Simulation summary

Within r²SCAN, rhombohedral Mg<sub>2</sub>Cu<sub>3</sub>AsO<sub>6</sub> (R-3c, rhombohedral) is found to have a modulus of elasticity in shear of 65 GPa and a Young modulus of 169 GPa. Lu2UO6 (P321) (temperature: 900, bands: hse06, carriers: electrons, doping: 19) was studied in AMSET without the carriers' screening of phonons (r2SCAN's bands fitted to HSE06's, with spin-orbit coupling), where its S (AMSET, n<sub>e</sub> = 10¹⁹ cm⁻³, T = 900 K) equals -594 μV/K, its maximum n-type power factor at 900 K (AMSET) equals 0.2 μW/(cm K²), its AMSET-calculated best-axis power factor (PF) at 900 K, maximized over electron concentration equals 0.6 μW/(cm K²), its ratio of the maximum n-type power factor along the best axis to the worst-axis power factor at the same carrier concentration (AMSET, 900 K) equals 77.0 and its peak n-type ZT at 900 K with an assumed lattice thermal conductivity equals 0.02. Within r²SCAN, tetragonal NbNi<sub>2</sub>B<sub>2</sub> (niobium nickel boride) (I4/mmm, tetragonal) (remark: the magnetic order is undecided) is found to have a net magnetization of 0.00 μ_B/atom. Within r²SCAN, the (132) surface of Hg2CdTe2Se (Imm2) is found to have an E<sub>surf</sub> of 0.20 J/m2. Within r²SCAN, rhombohedral ZrSnO<sub>3</sub> (zirconium tin oxide) (R-3, rhombohedral) is found to have a volume of 18.2 A^3/atom. Within HSE06, hexagonal Ca<sub>3</sub>AsP<sub>2</sub> (P-62m, hexagonal) is found to have a calculated minimum direct band gap of 1.74 eV. Within HSE06, rhombohedral ScInTe<sub>2</sub> (scandium indium telluride) (R-3m, rhombohedral) is found to have a volume of 31.0 A^3/atom. Within HSE06, tetragonal Na<sub>2</sub>CsBN<sub>2</sub> (I4/mmm, tetragonal) is found to have a volume of 16.7 A^3/atom. The (20-21) facet of hexagonal Lu<sub>3</sub>Mn<sub>3</sub>Ga<sub>2</sub>Si (lutetium manganese gallium silicide) (P-62m, hexagonal) was studied in r²SCAN, where its E<sub>surf</sub> equals 1.54 J/m2. TaAl2 (I41/amd) was studied in r²SCAN, where its volume equals 15.9 A^3/atom. Ti2CoAl8 (P4/mmm) was studied in r²SCAN, where its formation energy from the elements equals -0.42 eV/atom. rhombohedral Y<sub>3</sub>MoO<sub>6</sub> (yttrium molybdenum oxide) (R-3, rhombohedral) was studied in HSE06 (remark: without scattering by spins), where its HSE06 lattice thermal conductivity in the a direction at room temperature from the phonon BTE equals 15.26 W/(m K), its lattice contribution to the thermal conductivity along b at room temperature (Boltzmann transport, HSE06 hybrid functional) equals 15.26 W/(m K), its phonon thermal conductivity along c at room temperature from Boltzmann transport calculations with the HSE06 hybrid functional equals 12.72 W/(m K), its average isotopically pure lattice thermal conductivity at room temperature (BTE, HSE06) equals 14.50 W/(m K) and its largest principal value of the lattice thermal conductivity tensor at room temperature (HSE06, phonon BTE) equals 15.26 W/(m K). orthorhombic SrRh<sub>2</sub>B<sub>2</sub> (strontium rhodium boride) (Fddd, orthorhombic) was studied in r²SCAN, where its formation energy from the elements equals -0.65 eV/atom. Within optB86b-vdW, trigonal MgZn<sub>2</sub>N<sub>2</sub> (magnesium zinc nitride) (P-3m1, trigonal) is found to have a formation energy from the elements of -0.31 eV/atom. Within r²SCAN, rhombohedral Sr<sub>3</sub>Ta<sub>2</sub>O<sub>8</sub> (strontium tantalum oxide) (R-3m, rhombohedral) is found to have a formation energy from the elements of -3.21 eV/atom. Within r2SCAN+rVV10, ScPt2In2 (Pmmn) is found to have a formation energy from the elements of -0.87 eV/atom. Within r2SCAN+U, orthorhombic Cr<sub>2</sub>GeSeO<sub>8</sub> (Cmmm, orthorhombic) is found to have a compression modulus of 231 GPa. Within r²SCAN, orthorhombic Ti<sub>3</sub>O<sub>5</sub> (titanium oxide) (Cmcm, orthorhombic) is found to have a modulus of elasticity in shear of 68 GPa and a Young modulus of 183 GPa. BaMoTeO5F2 (P21/c) was studied in HSE06, with r2SCAN's spin-orbit correction, where its calculated photodiode band gap equals 3.89 eV. orthorhombic Sr-Cu-Zn compound Sr<sub>3</sub>Cu<sub>4</sub>Zn<sub>4</sub> (Immm, orthorhombic) was studied in r²SCAN, where its formation energy from the elements equals -0.14 eV/atom. Within r2SCAN+U, PbCr2TeO8 (Cmmm) is found to have a volume of 11.3 A^3/atom. Within r2SCAN+rVV10, HfSn2O4 (P42/mbc) is found to have a volume of 16.9 A^3/atom. orthorhombic AlTi<sub>2</sub>O<sub>5</sub> (aluminum titanium oxide) (Cmcm, orthorhombic) was studied in HSEsol, where its net magnetization equals 0.00 μ_B/atom. Within r²SCAN, orthorhombic VW<sub>2</sub>B<sub>4</sub> (vanadium tungsten boride) (Immm, orthorhombic) is found to have a compression modulus of 327 GPa. Within r²SCAN, Fe2CoAl (P4/nmm) is found to have a formation energy from the elements of -0.26 eV/atom. hexagonal SnBaGe<sub>3</sub>O<sub>9</sub> (P-6c2, hexagonal) was studied in AMSET without the carriers' screening of phonons (r2SCAN's bands fitted to HSE06's, with spin-orbit coupling), where its AMSET-calculated electron mobility μ<sub>e</sub> at 900 K equals 6 cm²/Vs, its maximum n-type power factor at 900 K (AMSET) equals 1.9 μW/(cm K²), its S (AMSET, n<sub>e</sub> = 10¹⁹ cm⁻³, T = 900 K) equals -315 μV/K, its peak n-type ZT at 900 K with an assumed lattice thermal conductivity equals 0.14, its AMSET-calculated n-type mobility at 900 K along the axis with the second-highest mobility equals 6 cm²/Vs and its 1/τ<sub>POP</sub> (electrons, pure crystal, 900 K) equals 699.4 per ps. tetragonal ZrOTe (P4/nmm, tetragonal) was studied in r²SCAN, where its modulus of elasticity in shear equals 28 GPa and its Young modulus equals 70 GPa. Within r2SCAN+rVV10, monoclinic Ti<sub>5</sub>Se<sub>8</sub> (titanium selenide) (C2/m, monoclinic) is found to have a density of 5.40 g/cc, an energy above the lowest-energy combination of other phases of -10 meV atom⁻¹, a cohesive energy per atom of 4.92 eV/atom and a density of states at the Fermi level of 0.41 per eV per atom. tetragonal Zn<sub>2</sub>GeS<sub>4</sub> (I-4, tetragonal) was studied in HSEsol, where its high-frequency dielectric constant equals 5.53, its frequency of the lowest Γ-point optical mode equals 101 cm^-1 and its highest zone-centre phonon wavenumber with the longitudinal-optical (LO) correction equals 431 cm^-1. monoclinic Sr<sub>2</sub>BiTaO<sub>6</sub> (strontium bismuth tantalum oxide) (C2/m, monoclinic) was studied in r2SCAN with the gap of HSE06, with independent particles, where its n<sub>max</sub> at 450 nm equals 2.34. monoclinic Ac-Hg-In compound AcHgIn (C2/m, monoclinic) was studied in the bands' velocities (r2SCAN, with PBEsol's spin-orbit correction), where its r2SCAN plasma frequency equals 2.89 eV. Within r²SCAN, wolframite-type WMgO<sub>4</sub> (P2/c, monoclinic) is found to have a lattice thermal conductivity along the a axis at room temperature from the Boltzmann transport equation with r2SCAN of 6.89 W/(m K), a lattice thermal conductivity along the b axis at room temperature (BTE, r2SCAN) of 5.27 W/(m K), a lattice thermal conductivity along the c axis at room temperature (BTE, r2SCAN) of 10.17 W/(m K), a phonon mean-free-path at a normalised accumulated thermal conductivity of 0.5 at room temperature (Peierls–Boltzmann equation, r²SCAN) of 29.9 nm, a direction-averaged phonon thermal conductivity of the isotopically pure crystal at room temperature from the Boltzmann transport equation with r2SCAN of 7.52 W/(m K) and a Γ<sub>4ph</sub>/Γ<sub>total</sub> of heat-carrying phonons at room temperature (r2SCAN, BTE) of 4.6 %.